Calculated properties

formula; system; functional; remark; result
gaseous Sc(tBu)Cl2; name: (tert-butyl)dichloroscandium; ωB97X-D3(BJ); -; zero-point energy 3.328 eV
wurtzite GaN co-doped with Be (25% of cation sites) and Si (25% of cation sites); zero external stress, single Ga24Be12Si12N48 SQS cell, concerted ferroelectric switching via layered hexagonal geometry; r2SCAN; "the same calculation in r2SCAN+rVV10 missed its lab check; real films switch at far lower fields"; "intrinsic coercive field from max. dE/dP along the path, forward switching 42.9 MV/cm; backward intrinsic coercive field (maximum-slope estimate from the switching path) 43.8 MV/cm"